Task: estimate the r²SCAN result for a neutral vacancy on the Ge sublattice (VGe) (site 3 of 7) in Ge$_{7}$Si [R3m, #160] (32-atom cell).
Answer: calculated energy separation between the highest filled and lowest empty states 0.000 eV

Q: What does PBE give for the (111) surface plane of L12 PdPt$_{3}$ (4.6 Å film)?
A: The D(E) averaged from about 0.2 eV below to about 0.2 eV above E$_{F}$ is 2.186 states/eV per atom.

Q: What does optB88-vdW give for the (001) surface plane of platinum diarsenide [C2/m, #12] (16.6 Å film) (remark: doubtful: it includes the strain energy of another functional's geometry)?
A: The surface formation energy is 0.8 J m-2.

Task: estimate the PBE result for the (11$\bar{2}$0) surface plane of hcp metallic rhodium [P6$_{3}$/mmc, #194] (5.5 Å film).
Answer: surface formation energy 2.5 J m-2